CsRbLa2O4 (space group P-6m2) (-3% strain along [1-100], no Poisson relaxation) was studied in HSE06 hybrid DFT, where its average nearest-neighbor distance equals 2.569 Å, its shortest O–neighbor distance in the first coordination shell equals 2.422 Å and its longest O bond length in the first coordination shell equals 2.453 Å.
Within r²SCAN+rVV10, ZrPt3Se5Te3 (space group P3m1) (applied [11-20]–[1-100] shear of +0.75%) is found to have an average nearest-neighbor distance of 2.633 Å, a shortest Se–neighbor distance in the first coordination shell of 2.533 Å and a longest Se bond length in the first coordination shell of 2.567 Å.
Within DFT (PBEsol), Zr2TaMn3 (space group P4/mmm) (at the lattice parameters of Ti2TaMn3) is found to have an average nearest-neighbor distance of 2.557 Å and a Zr-site bond length averaged over the 14 nearest neighbours of 2.755 Å.
Within r2SCAN meta-GGA, HfNb3C2P2 (space group P3m1) (at the lattice parameters of TiNb3C2P2) is found to have an average nearest-neighbor distance of 2.298 Å and a Hf-site bond length averaged over the 3 nearest neighbours of 2.242 Å.